DFT results

crystal; symmetry; method; result
Mg5Rh4Ag; P4/mmm; DFT (r2SCAN); "width of the hyperbolic frequency range 0.00 eV; ⟨ε_2^inter⟩ (800–2500 nm) 30"
CsAuS2; P4/mbm; r2SCAN+rVV10; "magnitude of the S quadrupole coupling constant 29.6 MHz; highest S NQR frequency 14.9 MHz"
RuIrP; F-43m; DFT (r2SCAN); "interband ε_2 at 0.5 eV 46; interband ε_2 at 0.75 eV 52; interband ε_2 at 1 eV 17; interband ε_2 at 1.25 eV 9.7; interband ε_2 at 1.5 eV 5.4; interband ε_2 at 2 eV 5.0"
CdSbO2Cl; P21/m; r2SCAN shifted to the HSE06 gap; "threshold energy for direct absorption of 1 per micrometer 3.65 eV; calculated absorption onset relative to the band gap 0.16 eV; threshold energy for direct absorption of 10 per micrometer 4.90 eV; direct absorption coefficient at 589 nm 0.00 per μm; ideal solar cell efficiency η (thickness L = 0.5 μm, direct absorption) 0.7 %"